Simulation summary

| Crystal | Theory | Remark | Energy of the substitutional Mg above the most stable state of Mg there [eV] | Energy of the pair of substitutional Mg and a vacancy on Cu sites above the most stable state of Mg there [eV] | Energy of the Mg interstitial or interstitialcy above the most stable state of Mg there [eV] |
|---|---|---|---|---|---|
| Mg diffusion along the Σ3 (112)[1-10] symmetric tilt grain boundary in fcc Cu | PBEsol | the same calculation in r2SCAN missed its lab check | 0.00 | 0.62 | 1.13 |